Crystal, Case, Theory, Remark, Most stable charge state over the full E_F range of the a-In3GaZn2O8 bandgap [e]
a regular Hf atom (as a self-trapping site) near the interface of amorphous HfO2 on amorphous In3GaZn2O8, "4.0 Å into the amorphous HfO2 from interface 2, at a site bonded to 5 O", HSE06, one site in one model; shallow levels aren't counted, 0.00
In-site Sn near the a-Al2O3/a-In3GaZn2O8 interface, "6.6 Å into the amorphous In3GaZn2O8 from interface 1, at a site bonded to 6 O", r²SCAN, one site in one model; shallow levels aren't counted, 1